Simulation summary

When the reaction WF6 → WF5* + F* on clean tungsten (110) surface (1.13 nm² cell) is calculated with rev-vdW-DF2//r2SCAN+rVV10 (remark: not checked against measurements), the energy change of reaction from isolated reactants to adsorbed products is -3.03 eV.

When the reaction Ru(EtCp)(NC4H4) → C11H12NRu* + H* (by C-H scission, on the surface's metal atoms; Ru(EtCp)(NC4H4) = (ethylcyclopentadienyl)(pyrrolyl)ruthenium) at a full inhibitor layer of bis(dimethylamino)dimethylsilane (bound by SiMe2(NMe2)2 → SiC4H12N* + C2H6N*; 1.1 per nm²) on clean (100)-oriented TiN surface (1.78 nm² cell, gas at 10 Pa) is calculated with transition-state theory on r2SCAN+rVV10 (remark: not checked against measurements; an unconfirmed saddle; assumes that the H is carried off; its electronic state is in doubt; with estimated vibrations), the log₁₀ of the net reaction rate per surface site (s⁻¹) at 150 °C, side reactions ignored is -12.3, the log₁₀ of the net reaction rate per surface site (s⁻¹) at 250 °C, side reactions ignored is -10.2 and the log₁₀ of the net reaction rate per surface site (s⁻¹) at 350 °C, side reactions ignored is -8.7.

When the reaction O-H* + HfCl4 → O-HfCl3* + HCl on monoclinic HfO2(001) after amination to coverages of 3.8 nm⁻² bridging NH2 and 3.8 nm⁻² bridging OH (1.06 nm² cell, gas at 10 Pa) is calculated with transition-state theory on r2SCAN+rVV10 (remark: not checked against measurements; the slab has a lower form), the Arrhenius activation energy for desorption of the gaseous product at 250 °C is 0.57 eV, the base-10 logarithm of the Arrhenius A factor for release of the gaseous product from the surface, in s⁻¹, at 250 °C is 15.7 and the log10 of the rate coefficient for desorption of the gaseous product in s⁻¹ at 250 °C is 10.2.

When the reaction N-H* + Hf(NMe2)4 → N-Hf(NMe2)3* + HNMe2 (Hf(NMe2)4 = tetrakis(dimethylamido)hafnium) at a full inhibitor layer of (dimethylamino)trimethylsilane (bound by SiMe3(NMe2) + H* → SiC3H9* + C2H7N; 2.5 per nm²) on amorphous Si2N2O with 1.7 NH2, 3.4 OH and 3.4 NH per nm² (1.18 nm² cell, gas at 10 Pa) is calculated with transition-state theory on rev-vdW-DF2//r2SCAN+rVV10 (remark: not checked against measurements; its edge-sharing tetrahedra may be unusually reactive; one patch of a glass that a learned potential made; the slab has a lower form; with estimated vibrations), the Arrhenius activation energy at 250 °C, relative to the adsorbed state is 2.17 eV, the decadic logarithm of the rate coefficient in s⁻¹ for reaction out of the adsorbed state at 250 °C is -14.9, the log10 of the rate constant of the reverse reaction in s⁻¹ at 250 °C is 9.8 and the base-10 logarithm of the reactive sticking coefficient, 250 °C is -29.8.

We ran rev-vdW-DF2//r2SCAN+rVV10 on the reaction Si-H* + Hf(OiPr)4 → Si-OiPr* + HfH(OiPr)3 (Hf(OiPr)4 = tetraisopropoxohafnium) on H-capped silicon (100)-(2×1) surface, one H on each atom of the dimers (2.36 nm² cell) (remark: not checked against measurements) and found that its energy change of reaction from isolated reactants to adsorbed products is -0.36 eV, its ΔE, separated reactants → separated products is 0.62 eV and its energy required to desorb the gaseous product is 0.99 eV.

When the reaction Ru(EtCp)2 → C14H17Ru* + H* (by C-H scission; Ru(EtCp)2 = bis(ethylcyclopentadienyl)ruthenium) at a full inhibitor layer of butyl(dimethylamino)dimethylsilane (bound by SiMe2(nBu)(NMe2) → SiC8H20N* + ½ H2; 1.3 per nm²), less one molecule per cell, on clean copper (111) surface (1.48 nm² cell) is calculated with optB88-vdW//r2SCAN+rVV10 (remark: not checked against measurements; the inhibitors move aside, over an unknown barrier), the energy change of reaction from isolated reactants to adsorbed products is 0.08 eV.

When the reaction Ru(tmm)(CO)3 → Ru(tmm)(CO)2* + CO (Ru(tmm)(CO)3 = tricarbonyl(trimethylenemethane)ruthenium) at a full inhibitor layer of pinacolborane (bound by HBpin + H* → BC6H12O2* + H2; 1.7 per nm²), less one molecule per cell, on amorphous Si3N4 with 4.3 NH2 and 4.3 NH per nm² (1.16 nm² cell, gas at 10 Pa) is calculated with transition-state theory on ωB97M-V//r2SCAN+rVV10 (remark: not checked against measurements; its edge-sharing tetrahedra may be unusually reactive; one patch of a glass that a learned potential made; the slab has a lower form; with estimated vibrations), the Arrhenius activation energy for desorption of the gaseous product at 250 °C is 0.25 eV and the log10 of the rate coefficient for desorption of the gaseous product in s⁻¹ at 250 °C is 11.8.

We ran ωB97M-V//r2SCAN+rVV10 on H2O adsorbed on a full inhibitor layer of trimethoxy(phenyl)silane (bound by SiPh(OMe)3 + H* → SiC8H11O2* + CH4O; 2.1 per nm²) on a-SiO2 with a surface OH coverage of 4.1 per nm² (1.45 nm² cell) (remark: r2SCAN+rVV10 missed its lab check on layers' densities and losses; one patch of a glass that a learned potential made; the slab has a lower form) and found that its molecular adsorption energy (negative if bound) is -0.69 eV.

When the initial uptake of tetrakis(dimethylamido)hafnium with no inhibitor on bare RuO2(110) vs. a-HfO2, σ(OH) = 6.7 nm⁻² (precursor at 10 Pa) is calculated with transition-state theory on rev-vdW-DF2//r2SCAN+rVV10 (no better than guessing on published processes) (remark: this method missed its lab check on sticking probabilities; first steps on ideal surfaces, not a film's selectivity; one patch of a glass that a learned potential made; this approach missed its lab check on selectivity; uptake on RuO2(110) may be too high), the log10 of the uptake rate ratio, RuO2(110) versus HfO2, 150 °C is 0.0, the log10 of the uptake rate ratio, RuO2(110) versus HfO2, 250 °C is 0.0 and the log10 of the uptake rate ratio, RuO2(110) versus HfO2, 350 °C is 0.2.

When the reaction MoCl5 → MoCl4* + Cl* at a full inhibitor layer of phenylphosphonic acid (bound by PhPO3H2 → PC6H6O3* + ½ H2; 2.0 per nm²) on clean molybdenum (110) surface (1.54 nm² cell, gas at 10 Pa) is calculated with transition-state theory on optB88-vdW//r2SCAN+rVV10 (remark: not checked against measurements; each molecule is taken to wait as the bound ion; from a constrained structure, not a true saddle; other bonds change too; the inhibitors move aside, over an unknown barrier; with estimated vibrations), the log10 of the rate constant of the reverse reaction in s⁻¹ at 400 °C is -1.9.

When the reaction O-H* + AlMe2(OiPr) → O-AlMe2* + iPrOH (AlMe2(OiPr) = isopropoxodimethylaluminium) at a full inhibitor layer of aniline (bound by aniline + OH* → C6H6N* + H2O; 4.5 per nm²), less one molecule per cell, on a-Al2O3 with a surface OH coverage of 7.2 per nm² (1.11 nm² cell, gas at 10 Pa) is calculated with transition-state theory on HSE06-D3(BJ)//r2SCAN+rVV10 (remark: not checked against measurements; from a constrained structure, not a true saddle; one patch of a glass that a learned potential made; the slab has a lower form; the top may be a constrained point on the way into the layer; with estimated vibrations), the log₁₀ of the net reaction rate per surface site (s⁻¹) at 150 °C, side reactions ignored is -8.7, the log₁₀ of the net reaction rate per surface site (s⁻¹) at 250 °C, side reactions ignored is -8.1 and the log₁₀ of the net reaction rate per surface site (s⁻¹) at 350 °C, side reactions ignored is -7.8.

We ran transition-state theory on r2SCAN+rVV10 on the reaction O-H* + Hf(NMe2)4 → O-Hf(NMe2)3* + HNMe2 (Hf(NMe2)4 = tetrakis(dimethylamido)hafnium) at a full inhibitor layer of bis(dimethylamino)dimethylsilane (bound by SiMe2(NMe2)2 + H* → SiC4H12N* + C2H7N; 2.0 per nm²), less one molecule per cell, on Mo native oxide, modeled as a-MoO3 with 4.1 OH/nm² (1.46 nm² cell, gas at 10 Pa) (remark: not checked against measurements; from a constrained structure, not a true saddle; its electronic state is in doubt; one patch of a glass that a learned potential made; with estimated vibrations) and found that its log₁₀ of the net reaction rate per surface site (s⁻¹) at 150 °C, side reactions ignored is 4.1, its log₁₀ of the net reaction rate per surface site (s⁻¹) at 250 °C, side reactions ignored is 4.1 and its log₁₀ of the net reaction rate per surface site (s⁻¹) at 350 °C, side reactions ignored is 4.0.